DFT results

3C-silicon carbide (F$\bar{4}$3m), iodine on the carbon site (I$_\text{C}$), defect charge of +3
functional: r²SCAN
I–Si interatomic distance (4 closest Si neighbours): 2.40 Å
I–Si bond-stretching force constant (4 nearest Si neighbours): 10.0 eV/Å²